DFT results

crystal & system & method & remark & fracture-surface segregation energy of a substitutional solute relative to bulk TiSi$_2$, solute on the TiSi$_2$ side (negative if bound) [eV] \\
\hline
Co substituting for Ti at the coincidence interface of C54 TiSi2(001) with Ti-terminated TiN(111) & one solute in every 1.38 nm², 7:19 surface cells coincident, 4.2° twist, TiN lattice strained by -3.1% and -3.6%, axes ordered from a (shortest) to c (longest) & r2SCAN meta-GGA & not checked against measurements; an idealized interface, with no sites tried inside the TiN; the host has moments that may be an artifact; the interface was relaxed in a higher electronic state; the fracture surfaces are metastable; the conductor would break within itself first & -2.06 \\